First-principles data

Within r²SCAN, CaLaNi4Si2 (P-6m2, #187) is found to have an average QTAIM atomic volume of Ca of 14.2 Å³, an average QTAIM atomic volume of La of 22.6 Å³, an average QTAIM atomic volume of Ni of 16.0 Å³ and an average QTAIM atomic volume of Si of 18.0 Å³. Within r2SCAN+rVV10, Ca3TeS2 (Immm, #71) is found to have an average QTAIM atomic volume of Ca of 13.8 Å³, an average QTAIM atomic volume of Te of 44.2 Å³ and an average QTAIM atomic volume of S of 34.8 Å³.